First-principles data

MgCd2S3 (Cmc21), (010) surface, 10.6 Å film by HSE12s -> ionization potential (IP) 6.83 eV
Mg3WN3 (Cmcm) by DFT-PBEsol -> bulk elastic modulus 142 GPa
Ag₃BiTe₄ (C2/m), S atom occupying a Te lattice site (next to 4 Ag and 2 Bi), 1 in 12 by DFT (LDA) -> electronic DOS in a window of about ±0.4 eV centered on the Fermi energy 0.425 states/eV per atom
YScPd₂Ga₂ (P3̄m1), (112̄0) face, 6.6 Å film by DFT-r2SCAN -> E_surf 1.62 J m-2